First-principles data

compound & space group & system & method & remark & result \\
\hline
hexagonal close-packed magnesium & - & (0001) in-plane biaxial strain of -2% & DFT-PBEsol & doubtful & energy relative to the unstrained cell 4.762 meV/atom \\
LuGaO3 & P63/mmc & +1% biaxial strain in the (0001) plane & DFT-PBE & - & energy relative to the unstrained cell 1.621 meV/atom; mean in-plane stress, positive in tension 2.217 GPa \\
chalcopyrite zinc germanium arsenide & - & (110) in-plane biaxial strain of -0.5% & DFT-PBEsol & - & energy relative to the unstrained cell 0.556 meV/atom; mean in-plane stress, positive in tension -0.735 GPa \\
BaPbZr$_2$O$_6$ & Pmm2 & under biaxial strain of +3% in the (100) plane, other dimensions fixed & DFT-PBE & - & energy relative to the unstrained cell 19.65 meV/atom; mean in-plane stress, positive in tension 6.500 GPa \\
TaNb$_2$Ru$_9$ & Cmmm & (100) in-plane biaxial strain of +1.6% & PET-OMat-S (machine-learned potential) & - & energy relative to the unstrained cell 10.74 meV/atom; mean in-plane stress, positive in tension 7.060 GPa \\
Ni$_3$Cd$_3$Te$_4$ & Pm & (010) in-plane biaxial strain of -2.4% & PET-OMat-S (machine-learned potential) & - & energy relative to the unstrained cell 5.465 meV/atom; mean in-plane stress, positive in tension -1.564 GPa \\
beta-Si3N4 & P63/m & -0.8% biaxial strain in the (0001) plane & DFT-PBEsol & - & energy relative to the unstrained cell 2.300 meV/atom; mean in-plane stress, positive in tension -4.456 GPa \\
HfTiNbN$_3$ & I4mm & under biaxial strain of +3% in the (110) plane, other dimensions fixed & PET-OMat-S (machine-learned potential) & - & energy relative to the unstrained cell 35.58 meV/atom; mean in-plane stress, positive in tension 15.64 GPa \\
cubic cadmium telluride & - & under uniaxial strain of -1.6% in the [001] direction & MACE-MPA-0 (machine-learned potential) & - & energy relative to the unstrained cell 0.514 meV/atom; uniaxial stress, positive in tension -0.270 GPa \\
PtFe & R-3m & -3% biaxial strain in the (0001) plane & DFT (r2SCAN) & not the ground state; doubtful: it includes the strain energy of another functional's geometry & energy relative to the unstrained cell 85.86 meV/atom \\
wurtzite gallium arsenide & - & strained +6.75% in shear between [11$\bar{2}$0] and [1$\bar{1}$00] & GFN1-xTB (tight binding) & - & energy relative to the unstrained cell 10.38 meV/atom; shear stress 2.053 GPa \\
SiSn & R$\bar{3}$m & (11$\bar{2}$0) in-plane biaxial strain of +2% & PET-OMat-S (machine-learned potential) & - & energy relative to the unstrained cell 8.019 meV/atom; mean in-plane stress, positive in tension 2.208 GPa \\
LiBi$_8$InTe$_{14}$ & P2/m & under uniaxial strain of -3% in the [010] direction & GFN1-xTB (tight binding) & - & energy relative to the unstrained cell 2.457 meV/atom; uniaxial stress, positive in tension -0.943 GPa \\
silver arsenide & Pmm2 & under biaxial strain of +2% in the (001) plane, other dimensions fixed & PET-MAD-S 1.6 (machine-learned potential) & - & energy relative to the unstrained cell 8.339 meV/atom; mean in-plane stress, positive in tension 3.632 GPa \\
NbV$_4$Si$_3$ & I4/mcm & under biaxial strain of +3.6% in the (001) plane, other dimensions fixed & DFT (r2SCAN) & doubtful & energy relative to the unstrained cell 51.57 meV/atom \\
Ta2AsP & Imm2 & -2% biaxial strain in the (001) plane & PET-OMat-S (machine-learned potential) & - & energy relative to the unstrained cell 14.98 meV/atom; mean in-plane stress, positive in tension -7.254 GPa \\
Ga$_2$AlAs$_3$ & Imm2 & under biaxial strain of +2% in the (001) plane, other dimensions fixed & DFT-PBEsol & doubtful & energy relative to the unstrained cell 8.328 meV/atom \\
ZrSnSe$_4$ & - & free-standing 2D crystal, in-plane strain: -1.5%, biaxial & SCAN & - & energy relative to the unstrained cell 5.367 meV/atom; mean in-plane stress, positive in tension -1.185 N/m \\
TiTaVSi$_6$ & P2 & uniaxially strained by +3% along [010], zero transverse strain & PET-MAD-S 1.6 (machine-learned potential) & - & energy relative to the unstrained cell 13.35 meV/atom; uniaxial stress, positive in tension 10.29 GPa \\
carbon & Fmmm & strained +1.5% in shear between [010] and [001] & DFT (LDA) & - & energy relative to the unstrained cell -0.028 meV/atom; shear stress -0.065 GPa \\
LaRuSi & P4/nmm & (001) in-plane biaxial strain of -1.5% & SevenNet-0 (machine-learned potential) & - & energy relative to the unstrained cell 4.005 meV/atom; mean in-plane stress, positive in tension -1.996 GPa \\
Bi3SbTe6 & Pm & +1.5% biaxial strain in the (001) plane & GFN1-xTB (tight binding) & - & energy relative to the unstrained cell 2.497 meV/atom; mean in-plane stress, positive in tension 0.875 GPa \\
PbHfO3 & R3m & +2% biaxial strain in the (0001) plane & PET-OMat-S (machine-learned potential) & - & energy relative to the unstrained cell 9.805 meV/atom; mean in-plane stress, positive in tension 5.287 GPa \\
Zn2SnGeO6 & R3 & +2.4% biaxial strain in the (0001) plane & PET-OMat-S (machine-learned potential) & - & energy relative to the unstrained cell 14.16 meV/atom; mean in-plane stress, positive in tension 8.196 GPa \\
TiCu & P4/nmm & under biaxial strain of -4.5% in the (001) plane, other dimensions fixed & PET-MAD-S 1.6 (machine-learned potential) & - & energy relative to the unstrained cell 55.16 meV/atom; mean in-plane stress, positive in tension -15.35 GPa \\
Si2GeSn & Pm & +4.5% biaxial strain in the (010) plane, other dimensions held & DFT-PBE & - & energy relative to the unstrained cell 42.77 meV/atom; mean in-plane stress, positive in tension 5.404 GPa \\
alpha-quartz SiO2 & P3221 & -2.4% biaxial strain in the (0001) plane & Vashishta (force field) & - & energy relative to the unstrained cell 3.507 meV/atom; mean in-plane stress, positive in tension -1.924 GPa \\
WMoSe$_4$ & P$\bar{6}$m2 & under biaxial strain of +4.5% in the (0001) plane, other dimensions fixed & PBE+D3(BJ) & - & energy relative to the unstrained cell 52.21 meV/atom; mean in-plane stress, positive in tension 8.705 GPa \\
Ba$_3$SrMo$_4$O$_{16}$ & P1 & (010) in-plane biaxial strain of +0.75% & PET-OMAD-S (machine-learned potential) & - & energy relative to the unstrained cell 0.537 meV/atom; mean in-plane stress, positive in tension 0.739 GPa \\
W$_3$MoGeSi$_7$ & Imm2 & (001) in-plane biaxial strain of -1.2% & PET-OMat-S (machine-learned potential) & - & energy relative to the unstrained cell 5.487 meV/atom; mean in-plane stress, positive in tension -5.459 GPa \\
Ga$_2$TeS & R$\bar{3}$m & (10$\bar{1}$0) in-plane biaxial strain of +1% & PET-OMat-S (machine-learned potential) & - & energy relative to the unstrained cell 0.145 meV/atom; mean in-plane stress, positive in tension 0.176 GPa \\
GeSb2SeTe3 & - & sheet, -0.5% biaxial strain in its plane & DFT-PBEsol & - & energy relative to the unstrained cell 0.419 meV/atom; mean in-plane stress, positive in tension -0.596 N/m \\